DFT results

ZnPtTaSc [P4mm] / AM05+SOC / near-Fermi-level density of states (DOS, window half-width ≈ 0.2 eV): 0.715 states/eV per atom / average vF: 3.551 10⁵ m/s
WMo3Se12 [Pm] / rVV10 / harmonic average of the effective mass of holes over crystal directions: 0.442 m_e